{"formula": "rhombohedral CuPt3Ca2", "sg": "R-3m", "xc": "r²SCAN", "11 component of the elastic stiffness tensor in Voigt notation [GPa]": 230, "12 component of the elastic stiffness tensor in Voigt notation [GPa]": 96.7, "13 component of the elastic stiffness tensor in Voigt notation [GPa]": 76.5, "33 component of the elastic stiffness tensor in Voigt notation [GPa]": 209, "44 component of the elastic stiffness tensor in Voigt notation [GPa]": 42.3, "14 component of the elastic stiffness tensor in Voigt notation [GPa]": 7.7}
{"formula": "BaAg2RuF8", "sg": "P2/m", "xc": "r²SCAN", "11 component of the elastic stiffness tensor in Voigt notation [GPa]": 74.3, "12 component of the elastic stiffness tensor in Voigt notation [GPa]": 36.8, "13 component of the elastic stiffness tensor in Voigt notation [GPa]": 31.5, "22 component of the elastic stiffness tensor in Voigt notation [GPa]": 97.6, "23 component of the elastic stiffness tensor in Voigt notation [GPa]": 35.5, "33 component of the elastic stiffness tensor in Voigt notation [GPa]": 62.1}